Calculated properties

r2SCAN meta-GGA predicts that Rh2Sb in Fm-3m has a r2SCAN resistivity of a square wire of width 8 nm at 300 K of 20.5 μΩ-cm.